According to GGA-PBEsol, LiCrPBr (space group P3m1) has a magnetic moment of 0.75 μB/atom.
According to GGA-PBEsol, Fe5PtNi4 (space group P4/mmm) has a magnetic moment of 1.61 μB/atom.